According to r2SCAN+SOC, tetragonal Hf2ZrRh in #123 has a formation energy of -0.47 eV per atom.
At the DFT (LDA) level, tetragonal SrNiGe3 in #107 shows a formation energy of -0.55 eV per atom.
At the DFT-PBEsol level, monoclinic Cs5HBrF3 in #8 shows a shear modulus (Hill average) of 6.78 GPa, a Young's modulus (Hill average) of 17.38 GPa, a highest zone-centre vibration of the computed cell of 610.6 cm⁻¹, an energy of mixing from Cs5HF4 and Cs5HBr4 in the C2/m structure of 30.11 meV/atom, a Poisson's ratio (Hill average) of 0.282 and a longitudinal speed of sound in a polycrystal of 2.290 km/s.
When SiC (F-43m) is measured, the band gap is 2.3 eV (β (cubic, 3C)). According to GLLB-SC, 3C-silicon carbide in #216 has a theoretical band gap of 2.50 eV.
At the DFT-r2SCAN level, Mg2Zn2S3Te in Amm2 shows a lowest optical phonon at the zone centre (negative if imaginary) of 53.39 cm⁻¹.
At the PET-OMAD-S (machine-learned potential) level, orthorhombic SnPb3S3Se in #47 shows a volume of 25.9 Å³ per atom.
At the DFT-r2SCAN level, trigonal GaAlAsSb in #156 (at 4 GPa) shows a volume of 24.4 Å³ per atom.
At the DFT-HSE06 level, orthorhombic In2Ga3P2As3 in #44 (+2% biaxial strain in the (001) plane, other dimensions held) shows a theoretical smallest direct gap of 0.854 eV, an energy relative to the unstrained cell of 9.119 meV/atom and a mean in-plane stress, positive in tension of 2.913 GPa.
At the DFT-r2SCAN level, hexagonal TiSn2C3 in #186 shows a density of 5.906 g/cm³, a mean distance to the nearest neighbour of 2.106 Å, a lattice constant a of 3.507 Å, a lattice constant c of 16.97 Å and a mean distance from the Sn site to its 4 nearest neighbours of 2.170 Å.
At the DFT-r2SCAN level, SrO2 in Immm (at 5 GPa) shows a theoretical band gap of 2.68 eV.
According to DFT-r2SCAN, HfNbC2 in R-3m (+2% biaxial strain in the (11-20) plane) has an electron-phonon coupling constant λ of 0.758 and an electrons' mean free path at 300 K of 3.942 nm.
According to M11, orthorhombic SrCaCdAsSb in #36 (+2% uniaxial strain along [100]) has a theoretical smallest direct gap of 5.246 eV.
According to PET-OMAD-S (machine-learned potential), trigonal GaAl5Sb3As3 in #156 has an elastic constant C44 of 25.41 GPa, a Poisson's ratio (Hill average) of 0.279, a Vickers hardness (empirical estimate) of 4.394 GPa, a longitudinal speed of sound in a polycrystal of 4.728 km/s, a transverse speed of sound in a polycrystal of 2.618 km/s and an elastic Debye temperature of 293.5 K.
At the DFT (LDA) level, monoclinic Ag2Ga2SSe3 in #5 (+0.8% biaxial strain in the (001) plane) shows a volume of 22.7 Å³ per atom.
At the HISS+SOC level, trigonal NaLi2AcP2 in #164 (-3% biaxial strain in the (0001) plane) shows a theoretical smallest direct gap of 1.873 eV.
According to DFT-r2SCAN, cubic Sr8RuIr3 in #221 has a density of 6.080 g/cm³, a mean distance to the nearest neighbour of 3.125 Å, a lattice constant a of 7.221 Å, a mean distance from Ir to its 8 nearest neighbours of 3.124 Å and a mean distance from Ru to its 8 nearest neighbours of 3.135 Å.
According to SG4, orthorhombic MgCd2ZnO4 in #38 has a volume of 13.9 Å³ per atom.
According to DFT-r2SCAN, tetragonal PtAu2Cu4 in #139 has a theoretical band gap of 0.00 eV.
At the LDA (VWN) level, hexagonal Ti3InN2 in #194 shows a density of states within about 0.4 eV of the Fermi level of 0.532 states/eV per atom.
At the DFT-HSE06 level, tetragonal LuZr2N3 in #139 shows a density of states within about 0.2 eV of the Fermi level of 0.195 states/eV per atom.
At the DFT-PBEsol level, LiAlC in F-43m shows a bulk modulus of 134 GPa.
At the AM05 level, orthorhombic Zr3Ti3MnCo2Pd3 in #35 (remark: doubtful: it includes the strain energy of another functional's geometry) shows a formation energy of -0.45 eV per atom.
At the GFN1-xTB (tight binding) level, Ga4AlN5 in I-4m2 shows a volume of 12.8 Å³ per atom.
At the DFT-r2SCAN level, rhombohedral PbSn4Te5 in #166 shows a lattice constant a of 4.529 Å, a lattice constant c of 55.49 Å, a density of 6.672 g/cm³ and a mean distance to the nearest neighbour of 3.194 Å.
At the DFT-PBEsol level, rhombohedral Mg3CdSe2Te2 in #160 (remark: doubtful) shows a mean electronic relative permittivity of 5.933 and a long-wavelength refractive index (mean over directions) of 2.436.
According to DFT-PBEsol, trigonal InGaAlP3 in #156 has a volume of 21.9 Å³ per atom.
At the sX-LDA level, SrZn2As2 in I4/mmm shows a theoretical band gap of 0.53 eV.
At the DFT-PBEsol level, InBSb2 in Pmm2 (remark: without LO-TO splitting) shows a highest zone-center phonon frequency of 211 cm⁻¹.
According to DFT-r2SCAN, orthorhombic Ga3AlP2As2 in #42 (+5.4% shear strain between [010] and [001]) has a static dielectric constant of 11.8.
At the DFT-r2SCAN level, monoclinic zinc cyanamide in #12 shows a mean electronic relative permittivity of 4.488 and a long-wavelength refractive index (mean over directions) of 2.119.
According to optPBE-vdW, trigonal Ag5Cu in #164 has a density of states within about 0.2 eV of the Fermi level of 0.278 states/eV per atom.
According to AM05, TaWMo4 in P-3m1 has a density of states within about 0.2 eV of the Fermi level of 0.463 states/eV per atom.